Computed values

MeSH adsorbed on bare θ-TaN(0001), ending in Ta, coverage 1.12 per nm², intact | r²SCAN+rVV10 (remark: the surface is metastable, as it has a lower form; at best metastable, as a reacted form is lower in r2SCAN+rVV10) | shortest S_ads–Ta_surf bond distance 2.46 Å | largest change in S-H bond length on adsorption 0.031 Å | largest change in S-C bond length on adsorption 0.014 Å | largest change in C-H bond length on adsorption 0.004 Å
H2S/TaC(100), clean surface, intact molecule, surface coverage 0.78 nm^-2 | vdW-DF2 | shortest S_ads–Ta_surf bond distance 2.83 Å
EtSH adsorbed on bare Ta(110), coverage 0.81 per nm², intact | rev-vdW-DF2 (remark: at best metastable, as a reacted form is lower in r2SCAN+rVV10) | shortest S_ads–Ta_surf bond distance 2.51 Å